Calculated properties

| Crystal | Space group | System | Method | Remark | Result |
|---|---|---|---|---|---|
| monoclinic ZrO2 | P21/c | Au on Zr's site, charge +2, spin 1/2, about C1 symmetry, nucleus: O with 3 Zr at 2.07 to 2.13 Å, 2.66 Å from the atom with the most spin | PBEsol on HSE06 geometries | the sign means little, as η is near 1 | C_Q(¹⁷O) -1.24 MHz |
| rock salt MgO | - | sulfur replacing oxygen (S_O), charge +3, spin 1/2, about C1 symmetry, nucleus: O with 6 Mg at 2.12 to 2.28 Å, 2.51 Å from the atom with the most spin | r2SCAN on HSE06 geometries | this charge is never the stable one | C_Q(¹⁷O) -5.63 MHz; spin-up minus spin-down electron count in the atom's Voronoi cell 0.305 electrons |
| tetragonal TiSrO3 | I4/mcm | palladium replacing titanium (Pd_Ti), charge -1, spin 1/2, about C1 symmetry, nucleus: O with 1 Ti at 1.89 Å, 1 Pd at 2.00 Å and 4 Sr at 2.63 to 2.89 Å, 2.0 Å from the atom with the most spin | r2SCAN on HSE06 geometries | some of the distortion may be the host's own | C_Q(¹⁷O) -5.23 MHz; spin-up minus spin-down electron count in the atom's Voronoi cell 0.012 electrons |
| ZrSiO4 | I41/amd | vacancy of O next to a vacancy of O, charge -1, spin 1/2, about C2 symmetry, nucleus: O with 1 Si at 1.61 Å and 2 Zr at 2.21 to 2.24 Å, 2.24 Å from the atom with the most spin, mean of 2 alike | PBEsol on HSE06 geometries | this charge is never the stable one; the sign means little, as η is near 1 | C_Q(¹⁷O) 2.53 MHz |
| orthorhombic HfO2 | Pca21 | interstitial hydrogen atom neighboring aluminum replacing hafnium (H_i–Al_Hf), charge +1, spin 1/2, about C1 symmetry, nucleus: O with 2 Hf at 2.04 to 2.13 Å and 1 O at 2.29 Å, with the most spin | r2SCAN on HSE06 geometries | a lower, rearranged state exists; the electron may be partly the host's own | C_Q(¹⁷O) -9.46 MHz; spin-up minus spin-down electron count in the atom's Voronoi cell 0.570 electrons |
| hafnon (HfSiO4) | - | manganese replacing hafnium (Mn_Hf), charge -2, spin 5/2, about D2d symmetry, nucleus: O with 1 Si at 1.60 Å, 1 Hf at 2.03 Å and 1 Mn at 2.42 Å, 2.42 Å from the atom with the most spin, mean of 4 alike | r2SCAN on HSE06 geometries | - | C_Q(¹⁷O) -3.29 MHz; spin-up minus spin-down electron count in the atom's Voronoi cell 0.030 electrons |
| HfZrO4 | Pc | Al on Zr's site next to Y on Hf's site, polar orthorhombic phase, Hf and Zr in alternate (001) planes, charge -1, spin 1/2, about C1 symmetry, nucleus: O with 1 Al at 1.92 Å, 1 Zr at 2.40 Å and 1 Y at 2.43 Å, with the most spin | r2SCAN on HSE06 geometries | this charge is never the stable one | C_Q(¹⁷O) -12.2 MHz; spin-up minus spin-down electron count in the atom's Voronoi cell 0.748 electrons |
| rutile SnO2 | - | osmium replacing tin (Os_Sn), charge +1, spin 3/2, about D2h symmetry, nucleus: O with 3 Sn at 2.05 to 2.08 Å, 3.79 Å from the atom with the most spin, mean of 4 alike | r2SCAN on HSE06 geometries | - | C_Q(¹⁷O) 6.47 MHz; spin-up minus spin-down electron count in the atom's Voronoi cell 0.014 electrons |
| alpha-Al2O3 | R-3c | magnesium replacing aluminum neighboring lanthanum replacing aluminum (Mg_Al–La_Al), charge 0, spin 1/2, about C1 symmetry, nucleus: O with 2 Al at 1.87 to 1.92 Å, 1 Mg at 2.00 Å, 1 O at 2.12 Å and 1 La at 2.18 Å, 2.12 Å from the atom with the most spin | r2SCAN on HSE06 geometries | - | C_Q(¹⁷O) -6.02 MHz; spin-up minus spin-down electron count in the atom's Voronoi cell 0.383 electrons |